The P<sub>O</sub> defect in monoclinic HfO<sub>2</sub> (on the O site with 3 Hf neighbours at a mean 2.08 Å, net spin 0 μB at charge +7 and 1 μB at charge +6) was studied in HSE (remark: it has rearranged away from the named sites; one charge is never the lowest (negative U); an unsure charge correction; other motions may carry the capture; such barriers missed their lab check, and real ones can be far lower), where its Marcus-theory energy barrier to electron capture, initial charge +7 equals 0.10 eV.
Within DD-r2SCAN, the Ag<sub>i</sub> defect in quartz (SiO<sub>2</sub>) [No. 154] (net spin 0 μB at charge +1 and 1 μB at charge 0) (remark: one charge is never the lowest (negative U); one vibration describes it poorly; such barriers missed their lab check, and real ones can be far lower) is found to have a Marcus-theory energy barrier to electron capture, initial charge +1 of 0.02 eV.
Within HSE, Te<sub>Si</sub>-V<sub>Si</sub> in diamond cubic Si (net spin 2 μB at charge 0 and 1 μB at charge -1) (remark: the spin is unsure; such barriers missed their lab check, and real ones can be far lower) is found to have a Marcus-theory energy barrier to electron capture, initial charge 0 of 0.00 eV and a Marcus barrier for hole capture in charge state -1 of 0.78 eV.